Calculated properties

| Compound | Space group | System | Theory | Average DOS within approximately ±0.4 eV of the Fermi level [states/eV per atom] |
|---|---|---|---|---|
| Zr5Sn3S | P63/mcm | neutral Zr-on-Sn antisite, 36-atom cell | r2SCAN | 0.524 |
| Al2Au2BaMg | P-3m1, trigonal | La dopant on a Ba site, 1 in 9 | r2SCAN+SOC | 0.410 |
| rock-salt CTa | - | - | PBEsol | 0.311 |
| BaMnP2Rh | I-4m2, tetragonal | Re dopant on a Mn site, 1 in 5 | PBEsol | 0.537 |